Calculated properties

Calculations on Ga at the coincidence interface of Al(111) with Ti-terminated TiN(111) (most stable site, one solute atom per 0.90 nm², matched at 13:12 surface cells, rotated by 16.1°, TiN strained by -1.7% and -1.7%) with r2SCAN (remark: an idealized interface, with no sites tried inside the TiN) yield a nearest Al neighbour distance from the Ga solute of 2.57 Å, a nearest Ti neighbour distance from the Ga solute of 2.72 Å, a Ga solute charge from Bader analysis of -1.07 e, a Hirshfeld spin moment of the Ga solute of 0.00 Bohr magnetons and a volume of the Voronoi polyhedron around the Ga solute of 17.3 Å^3.